Calculated properties

We ran rev-vdW-DF2 on tetragonal Pt<sub>3</sub>Ag (space group P4/mmm) and found that its formation energy is 0.03 eV per atom.
We ran r²SCAN on CsHS (space group P21/m) (on the lattice of RbHS) and found that its static dielectric constant is 6.4.